DFT results

According to PET-OMat-S+D3(BJ) (machine-learned potential), MoWSe$_3$Te (P3m1) (uniaxial strain ∥ [1$\bar{1}$00]: -0.75%) has a lowest optical-branch frequency at the BZ center (negative for an imaginary mode) of 24.01 cm⁻¹.
According to GGA-PBE, C15 yttrium dialuminide ((001)-plane biaxial strain: -1%) has a lowest optical-branch frequency at the BZ center (negative for an imaginary mode) of 156.5 cm⁻¹.
At the GGA-PBE level, corundum-type rhodium sesquioxide (under biaxial strain of +3% in the (0001) plane, other dimensions fixed) shows a lowest optical-branch frequency at the BZ center (negative for an imaginary mode) of 174.5 cm⁻¹.
At the PET-MAD-S 1.6 (machine-learned potential) level, thallium lead iodide (Pm$\bar{3}$m) (under 2 GPa) shows a lowest optical-branch frequency at the BZ center (negative for an imaginary mode) of -41.76 cm⁻¹.
According to MACE-MPA-0 (machine-learned potential), NbRuO$_4$ (Cmmm) has a lowest optical-branch frequency at the BZ center (negative for an imaginary mode) of -98.91 cm⁻¹.
At the revPBE+D3 level, cuprite dicopper oxide (under biaxial strain of +2.4% in the (111) plane, other dimensions fixed) shows a lowest optical-branch frequency at the BZ center (negative for an imaginary mode) of 30.61 cm⁻¹.
According to PET-OMat-S (machine-learned potential), GaBP$_2$ (R3m) ((0001)-plane biaxial strain: -1.6%) has a lowest optical-branch frequency at the BZ center (negative for an imaginary mode) of 125.7 cm⁻¹.
According to GGA-PBE, 3R-copper indium oxide ((0001)-plane biaxial strain: +2.25%) has a lowest optical-branch frequency at the BZ center (negative for an imaginary mode) of 121.1 cm⁻¹.
At the GGA-PBE level, LuAlO$_3$ (P3m1) shows a lowest optical-branch frequency at the BZ center (negative for an imaginary mode) of 116.5 cm⁻¹, a mean high-frequency relative permittivity of 3.732, a n$_{avg}$ (long-wavelength limit, mean over directions) of 1.932 and a birefringence Δn (n$_e$ − n$_o$) of -0.099. In experiments on LuAlO3 (Pnma), the refractive index is 1.94 (single crystal, at 365 nm, Ce-activated).
At the DFT-LDA level, Be$_2$K$_2$AsSb (P$\bar{6}$m2) (remark: doubtful) shows a lowest optical-branch frequency at the BZ center (negative for an imaginary mode) of 59.78 cm⁻¹.
According to DFT-LDA, cubic perovskite potassium magnesium trifluoride has a lowest optical-branch frequency at the BZ center (negative for an imaginary mode) of 159.5 cm⁻¹, a mean high-frequency relative permittivity of 2.135, a n$_{avg}$ (long-wavelength limit, mean over directions) of 1.461 and a birefringence Δn (n$_e$ − n$_o$) of 0.000. Experiment gives KMgF3 (Pm-3m) an electronic permittivity of 2.04 (cubic perovskite) and a refractive index of 1.404 (at 632.8 nm).
At the non-SCC DFTB (tight binding) level, β-silicon nitride ((0001)-plane biaxial strain: -1.2%) shows a lowest optical-branch frequency at the BZ center (negative for an imaginary mode) of 121.1 cm⁻¹.
At the PET-OMAD-S+D3(BJ) (machine-learned potential) level, KAgZrS3 (Cmcm) shows a lowest optical-branch frequency at the BZ center (negative for an imaginary mode) of 54.19 cm⁻¹.
According to EAM (force field), Al$_2$WTi (Pmmm) has a lowest optical-branch frequency at the BZ center (negative for an imaginary mode) of -33.31 cm⁻¹.
According to PET-MAD-S 1.6 (machine-learned potential), Al$_2$AsP (P2$_1$/m) has a lowest optical-branch frequency at the BZ center (negative for an imaginary mode) of 54.19 cm⁻¹.
According to r²SCAN, rhombohedral BiFeO3 (R3c) (at 5 GPa) has a lowest optical-branch frequency at the BZ center (negative for an imaginary mode) of 90.47 cm⁻¹.
According to GGA-PBEsol, Na2TiCl6 (Fm-3m) has a lowest optical-branch frequency at the BZ center (negative for an imaginary mode) of -78.29 cm⁻¹, a mean high-frequency relative permittivity of 3.858, a n$_{avg}$ (long-wavelength limit, mean over directions) of 1.964 and a birefringence Δn (n$_e$ − n$_o$) of 0.000.
At the CHGNet 0.3.0 (machine-learned potential) level, LiNb2O5 (Pnma) shows a lowest optical-branch frequency at the BZ center (negative for an imaginary mode) of -172.2 cm⁻¹.
At the GGA-PBE level, yttrium hexaboride (Pm$\bar{3}$m) shows a lowest optical-branch frequency at the BZ center (negative for an imaginary mode) of 105.5 cm⁻¹.
According to GGA-PBEsol, 2H-gallium(III) phosphide (uniaxial strain ∥ [11$\bar{2}$0]: +0.5%) has a lowest optical-branch frequency at the BZ center (negative for an imaginary mode) of 73.42 cm⁻¹.
According to PET-OMAD-S (machine-learned potential), HZO (P$\bar{4}$m2) (uniaxial strain ∥ [001]: -1%) has a lowest optical-branch frequency at the BZ center (negative for an imaginary mode) of 105.6 cm⁻¹.
According to PBE+D3(BJ), MoSeTe (P$\bar{3}$m1) (under biaxial strain of -3.6% in the (0001) plane, other dimensions fixed) has a lowest optical-branch frequency at the BZ center (negative for an imaginary mode) of 35.83 cm⁻¹.
At the GGA-PBEsol level, Zn$_2$CdSSe$_2$ (P3m1) (under 1.5 GPa) shows a lowest optical-branch frequency at the BZ center (negative for an imaginary mode) of 39.36 cm⁻¹.
According to Stillinger-Weber (force field), Hg$_6$SeS$_2$Te$_3$ (P31m) (fixed Cd$_6$SeS$_2$Te$_3$ cell) has a lowest optical-branch frequency at the BZ center (negative for an imaginary mode) of 43.66 cm⁻¹.